With HSE03, we obtain for In4PAs3 [Cm] a calculated smallest direct gap of 0.225 eV.
Calculations on Zn₂PI [P3m1] with PBE+D3(BJ) yield a calculated smallest direct gap of 0.814 eV.
With r2SCAN, we obtain for YScInN3 [P3m1] (on the lattice of YScGaN3) a calculated smallest direct gap of 2.445 eV.
With HSE06@PBE, we obtain for K2Se3 [Pnma] a calculated smallest direct gap of 1.831 eV.
With GW (G0W0@PBEsol), we obtain for Al₄Te₂SeS [P3m1] a calculated smallest direct gap of 2.103 eV.
With PBE, we obtain for SnSi₄Ge₅ [I4̄m2] (-1.2% equibiaxial strain in (001)) a calculated smallest direct gap of 0.306 eV.
Calculations on In2Ga2SSe3 [P3m1] with GW (G0W0@PBE) yield a calculated smallest direct gap of 1.015 eV.
With r2SCAN, we obtain for CdHg₂Zn₂S₅ [Imm2] (under biaxial strain of +1.5% in the (010) plane, other dimensions fixed) a calculated smallest direct gap of 0.944 eV.
Calculations on InGaO3 [R-3] (+0.8% uniaxial strain along [0001]) with HSE06+D3(BJ) yield a calculated smallest direct gap of 3.555 eV. Measurements on unstrained InGaO3 (β-Ga2O3 type, C2/m) find a band gap of 3.3 eV (approximate).
Calculations on GaBP₂ [R3m] with GW (G0W0@PBE) yield a calculated smallest direct gap of 1.926 eV.
Calculations on YSc₂Ga₂N₅ [R3̄m] with PBEsol yield a calculated smallest direct gap of 1.514 eV.
Calculations on CdSn₃O₄ [P4mm] with r²SCAN+rVV10 yield a calculated smallest direct gap of 1.390 eV.
With LDA, we obtain for Sc2AlN3 [P3m1] (on the lattice of Ga2AlN3) a calculated smallest direct gap of 2.360 eV.
With r²SCAN+D4, we obtain for cubic perovskite potassium magnesium fluoride [Pm3̄m] a calculated smallest direct gap of 8.704 eV.
Calculations on B1 lead selenide with r2SCAN yield a calculated smallest direct gap of 0.652 eV. In experiments on PbSe (Fm-3m), the smallest direct gap is 0.29 eV (rocksalt, 300 K).
With HSE06@PBE, we obtain for K2AgSbS4 [Fddd] a calculated smallest direct gap of 2.940 eV.